Calculated properties

N12 predicts that the (110) surface plane of Li2UBr6 (C2/m, monoclinic) (11.3 Å slab) has an ionization energy of 5.3 eV.

hybrid DFT (HSE06) predicts that the (100) surface of Cd3STe2 (Imm2) (11.1 Å film) has an ionization energy of 6.0 eV.

hybrid DFT (HSE06) predicts that the (11-20) surface plane of Pb2CdSnTe4 (R3m, rhombohedral) (4.5 Å slab) has an ionization energy of 5.3 eV.

r2SCAN+rVV10 predicts that the (010) surface of La2NiTiO6 (P21/c) (8.3 Å film) has an ionization energy of 5.5 eV.

DFT (r2SCAN) gives V substituting for Hf (next to 2 S and 4 Se) in a sheet of Hf2Zr3S7Se3 (1 in 4) an ionization energy of 6.3 eV.

HISS gives the (100) surface plane of Sr2MnTeO6 (I4/m, tetragonal) (5.6 Å slab) (remark: not the ground state) an ionization energy of 6.6 eV.

DFT (r2SCAN) gives the (010) surface of RbKSe5 (Cm) (16.8 Å film) an ionization energy of 4.5 eV.

HISS gives the (010) surface plane of Hg2Zn3S4Se (Cm, monoclinic) (3.9 Å slab) an ionization energy of 6.8 eV.

DFT (LDA) predicts that the (001) surface plane of ordered NaBr0.2I0.8 (I4/mmm, tetragonal) (15.8 Å slab) has an ionization energy of 6.4 eV.

DFT (PBEsol) gives the (001) surface plane of H2InPO5 (P-1, triclinic) (13.0 Å slab) an ionization energy of 7.4 eV.

r2SCAN+rVV10 gives the (010) surface plane of ordered Ba0.5Ca0.5O (Pnma, orthorhombic) (9.2 Å slab) an ionization energy of 2.8 eV.

vdW-DF-cx predicts that the (001) surface plane of AgAs2 (P21/c, monoclinic) (15.4 Å slab) has an ionization energy of 4.9 eV.

r2SCAN+D3(BJ) predicts that a two-dimensional structure of NbPo2H (R3m, rhombohedral) (2 monolayers) has an ionization energy of 4.5 eV.

HISS gives the (010) surface plane of Cs2SrSn2Se4 (C2/m, monoclinic) (4.2 Å slab) (remark: doubtful: the cells may differ in a second way, such as a distortion that only some of them made, so their differences needn't come from the stated change) an ionization energy of 4.8 eV.

hybrid DFT (HSE06) predicts that the (100) surface plane of BeHgZn3Te5 (Imm2, orthorhombic) (6.4 Å slab) has an ionization energy of 5.4 eV.

hybrid DFT (HSE06) predicts that the (010) surface of InAl2Sb3 (Cc) (20.0 Å film) has an ionization energy of 5.1 eV.

DFT (r2SCAN) predicts that the (010) surface plane of AgTl2CrCl6 (C2/m, monoclinic) (10.3 Å slab) has an ionization energy of 6.9 eV.

DFT (r2SCAN) predicts that the (010) surface of MgZn3O4 (P21/m) (4.5 Å film) has an ionization energy of 4.6 eV.

hybrid DFT (HSE06) predicts that the (100) surface plane of SrAl2Te4 (P4/nbm, tetragonal) (12.3 Å slab) has an ionization energy of 6.1 eV.

DFT (r2SCAN) predicts that a neutral missing iodine atom (next to 3 Sr) in a sheet of Sr2CaI6 (simulation box of 45 atoms) (remark: doubtful) has an ionization energy of 4.1 eV.

SCAN+rVV10 gives the (11-20) surface plane of Sr3Bi2 (P-3m1, trigonal) (14.1 Å slab) an ionization energy of 3.4 eV.

hybrid DFT (HSE06) gives a two-dimensional structure of InTaOBr4 (C2, monoclinic) (2 monolayers) an ionization energy of 6.6 eV.

DFT (r2SCAN) predicts that a neutral missing tellurium atom (next to 3 Pb) in a sheet of PbZnTe2 (simulation box of 36 atoms) (remark: doubtful) has an ionization energy of 5.2 eV.

DFT (PBEsol) predicts that the (100) surface of Sr2BeP2 (Cmc21) (3.9 Å film) has an ionization energy of 4.2 eV.